With anisotropic Eliashberg theory in r2SCAN, we obtain for trigonal Nb4TcSb [#156] a superconducting temperature by anisotropic Eliashberg theory in r2SCAN of 2.2 K.